Computed values

crystal, space group, system, functional, remark, result
hydrogen interstitial defect in amorphous In-Ga-Zn oxide of metal composition In:Ga:Zn = 1:2:1, -, "mean over sites, Fermi level at the conduction band minimum, against ½H2", HSE06, a learned potential made the glass; not checked against measurements, "E_form, charge state +1 -0.47 eV; E_form at charge -1 (only hydride sites included at charge -1) 0.84 eV"
amorphous Ga-Zn oxide (Ga:Zn = 1:5), -, "interstitial H (charge 0; as H on metal; nearest metals Zn at 1.8 Å, Zn at 1.8 Å, Zn at 2.7 Å, Zn at 2.9 Å and Zn at 2.9 Å)", HSE06 on r2SCAN geometries, not checked against measurements; a learned potential made the glass; this form is never the stable one in HSE06, "rms EPR linewidth ΔB_rms (whole pattern, In, Ga and H hyperfine structure) 14.8 mT; root-mean-square width of the entire electron spin resonance spectrum arising from indium, gallium and hydrogen hyperfine interactions (neglecting the nucleus that broadens it most) 0.4 mT; spin participation number divided by the number of atoms in the cell (N ≈ 150) 0.048"
SH⁻ formation via the gas-phase ion-pair process In(SH) + e → SH⁻ + In⁺ + e, -, -, PBE0-D3(BJ)//ωB97X-D3(BJ), not checked against measurements, thermochemical reaction threshold ΔE(0 K) 6.83 eV
an isolated pair of neutral N and Co atoms, -, "lowest electronic state found, relative to the separate atoms", scalar-relativistic r2SCAN, not checked against measurements; r2SCAN's free Co atom has a configuration that isn't the lowest in CCSD(T), interatomic potential at 1.2 Å 1.979 eV; interatomic potential at 1.3 Å -0.722 eV; interatomic potential at 1.4 Å -2.305 eV
the reaction AlBrI3* → AlBrI2* + I* on Al-terminated Al3Ta(110), -, -, RPBE//rev-vdW-DF2, a bond is so stretched that an adsorbate may be little more than its pieces; an earlier saddle may be higher, activation energy from the adsorbed reactant 0.04 eV
gaseous SrF, -, name: strontium monofluoride, binary-encounter-Bethe (BEB) theory on Hartree-Fock orbitals with an ωB97M-V threshold, not checked against measurements, maximum total electron ionization cross section σ_max 5.87 Å²; electron energy E_max at peak ionization cross section 37 eV
amorphous In-Ga-Zn oxide (In:Ga:Zn = 1:1:4), -, "Zn atom (bonded to 4 O; to 3 O without the defect; 3.87 Å from the defect) at an O vacancy holding one H (charge -1; as H on metal; the missing O was bonded to 1 In, 1 Ga and 2 Zn; nearest metals Zn at 1.6 Å, In at 1.6 Å, Zn at 2.1 Å, Zn at 2.4 Å and Ga at 2.9 Å)", HSE06 on r2SCAN geometries, "such values missed their lab check; a learned potential made the glass; it may ionize in a larger cell; metals trap two of the electrons, and in HSE06 such forms are almost never as stable as charge +1", ⁶⁷Zn quadrupole coupling constant (C_Q) 31.7 MHz
"Ru (0001), bare", -, "reaction HfCp(NMe2)3 → C11H22HfN3* + H* (by C-H scission; HfCp(NMe2)3 = (cyclopentadienyl)tris(dimethylamido)hafnium) at a full inhibitor layer of methanesulfonic acid (bound by MeSO3H → CH3SO3* + ½ H2; 5.7 per nm²), less one molecule per cell,, lateral cell area: 1.57 nm²", optB88-vdW//r2SCAN+rVV10, "not checked against measurements; a product has no bond to the surface, and might desorb; the inhibitors move aside, over an unknown barrier", energy change of reaction from isolated reactants to adsorbed products -1.28 eV
gas-phase dissociation GeMe3(NEt2)⁺ → GeMe2(NEt2)⁺ + CH3, -, -, ωB97M-V//ωB97X-D3(BJ), not checked against measurements, dissociation energy at 0 K 1.79 eV
m-hafnium oxide, -, "copper-carbon pair (Cu_{i}–C_{O}), ground-state structure at each charge state q", r2SCAN, not checked against measurements, relaxation volume ΔV_rel of the 0 charge state 11.5 Å³
the aqueous cleavage of the Si-N bond of Si(NH2)2F-NH2 (a cluster model of silicon nitride) by HF2⁻, -, "3 further explicit waters, etchant at 1 mol/L, associative path", PBE0-D3(BJ)/SMD//B3LYP-D4, this method missed its lab check; ωB97M-V's Si-N barriers are far below those from measured etch rates, Gibbs free energy barrier at 25 °C (largest rise from the reactants or any preceding minimum) 41.8 kJ/mol; log10 of the Eyring rate constant per bond (s⁻¹) at 25 °C and 1 M etchant 5.5
gas-phase addition pathway from WO2Cl2 + HCHO to W(HCOO)(OH)Cl2, -, -, PW6B95-D3(BJ)//ωB97X-D3(BJ), not checked against measurements; strong spin-orbit coupling is left out, "ΔHTS (298 K, singlet, step 2 of 2, vs. separated reactants) 193.6 kJ/mol"
the gas-phase reaction Al(CH3)ClF → Al(CH3)F + Cl, -, -, optB88-vdW//PBE0-D3(BJ), not checked against measurements, "heat of reaction, ΔH, at 298 K 477.1 kJ/mol"
the aqueous reaction HF + Nb(O)(OH)2(ONb(O)(OH)2) → Nb(O)F(OH)2 + Nb(O)(OH)3, -, "undissociated molecules at 1 mol/L in pure water, no explicit solvent", r2SCAN-D4/SMD//B3LYP-D4, checked against only a few measurements; the continuum hydrates HF too weakly, G(products) − G(reactants) at 25 °C -32.3 kJ/mol
amorphous In-Zn oxide (In:Zn = 5:1), -, "O atom (neighbours Zn at 1.97 Å (which has 4 O), In at 2.15 Å (5 O), In at 2.19 Å (5 O), In at 2.34 Å (6 O); 2.63 Å from the defect) at an O vacancy holding two H (charge +1; as two H on metals; the missing O was bonded to 4 In and 1 Zn; nearest metals Zn at 1.9 Å, In at 2.4 Å, In at 2.6 Å, In at 2.8 Å and In at 2.8 Å)", HSE06 on r2SCAN geometries, a learned potential made the glass; the structure isn't a minimum in HSE06; this form is never the stable one in HSE06, l = 0 component of the spin population in the atom's PAW augmentation sphere 0.002 electrons; np↑ − np↓ within the atomic PAW sphere 0.056 electrons
the aqueous equilibrium [Co(OH)2(H2O)4] ⇌ [Co(OH)3(H2O)]⁻ + 2 H2O + H⁺, -, -, LC-ωPBE-D3(BJ)/SMD//B3LYP-D4 with no outer waters and a literature proton hydration energy, the same calculation in ωB97M-V/SMD missed its lab check; the method's mean absolute error on like measurements is 4.1 log units, pK_a at 25 °C 7.7
TiN(100) (clean surface), -, "reaction MoCl5 → MoCl5* (between the inhibitors) at a full inhibitor layer of 1-hexyne (bound by BuCCH → C6H9* + ½ H2; 5.6 per nm²), lateral cell area: 1.78 nm²", optB88-vdW//r2SCAN+rVV10, "not checked against measurements; the adsorbed precursor is ionized, so this holds only at about one per cell; the inhibitors move aside, over an unknown barrier; the top may be a constrained point on the way into the layer", ΔE‡ (from the adsorbed state) 1.11 eV
the reaction CHCHCHC(CH)CHC* → CCHCHC(CH)CHC* + H* on Rh(111), -, -, r2SCAN+rVV10//rev-vdW-DF2, not checked against measurements; the slab's lower magnetic state isn't used, ΔrE for separately adsorbed species -0.21 eV
cubic boron arsenide (BAs), F-43m, "extrinsic Frank partial, b = 1/3⟨111⟩, line direction ⟨110⟩, stacking fault on (111), lowest-energy core structure found, dislocation dipole array with core separation 17 Å", HSE06 on r2SCAN geometries, "not checked against measurements; the cell has little or no gap, so it may not be converged", "average line energy of the As- and B-terminated dislocation cores, sum of core, elastic strain and fault terms 1.959 eV/Å"
gas-phase reaction Si2H6 → SiH2(SiH3) + H, -, -, a collision-limit estimate on CCSD(T)//PBE0-D3(BJ), not checked against measurements, log₁₀ of the upper-bound high-pressure-limit rate coefficient in s⁻¹ at 200 °C -23.4; log₁₀ of the upper-bound high-pressure-limit rate coefficient in s⁻¹ at 300 °C -16.3; log₁₀ of the upper-bound high-pressure-limit rate coefficient in s⁻¹ at 400 °C -11.2
gas-phase DEA reaction SbOCl + e⁻ → SbO + Cl⁻, -, -, PBE0-D3(BJ)//ωB97X-D3(BJ), not checked against measurements, thermochemical reaction threshold ΔE(0 K) -0.08 eV
corundum (alumina), -, "vacancy-carbon pair (V_{O}–C_{O}), charge +1, spin 1/2, about C1 symmetry, nucleus: O with 4 Al at 1.86 to 1.99 Å, 2.67 Å from the atom with the most spin", r2SCAN on HSE06 geometries, -, CQ(¹⁷O) 2.09 MHz; atomic spin population (Voronoi partitioning) 0.036 electrons
the reaction Mo(C6H6)2* → Mo(cyclo[CCHCHCHCHCH])(C6H6)* + H* on Mo(110) precovered with 1.7 C6H6 per nm², -, 1.75 nm² cell, harmonic transition-state theory on r2SCAN+rVV10//rev-vdW-DF2, "the same calculation in rev-vdW-DF2 missed its lab check on clean surfaces' barriers; any barrier to entering the layer is left out; may be too fast, as any rise to the separated fragments isn't counted", "base-10 logarithm of the reaction probability per incident gas molecule at 300 °C, if not blocked by the layer 0.0"
amorphous InGaZnO4 (cooled at 270 K/ps), -, "Zn atom (neighbours O at 1.94, 2.00, 2.06 and 2.20 Å; nearest metal Zn at 3.11 Å; 2.09 Å from the defect) at an O vacancy (charge +1; the missing O was bonded to 2 In and 2 Zn; nearest metals Zn at 1.8 Å, In at 2.0 Å, Zn at 2.1 Å, In at 2.4 Å and Ga at 3.4 Å)", HSE06 on r2SCAN geometries, a learned potential made the glass; it may ionize in a larger cell; this form is never the stable one in HSE06, l = 0 component of the spin population in the atom's PAW augmentation sphere 0.015 electrons; np↑ − np↓ within the atomic PAW sphere 0.010 electrons; d component of the site-projected spin magnetisation (PAW sphere) 0.006 electrons